HSE06 predicts that trigonal Mn2SrF6 (10-11) in #162 (slab thickness = 10.5 Å) has a mean nearest-neighbour distance of 2.111 angstrom, a geometric slab thickness excluding atomic radii of 9.444 angstrom and a shortest interatomic contact of 2.000 angstrom. HSE06 gives rhombohedral AlScCl6 in #146 a computed direct band gap of 5.372 eV.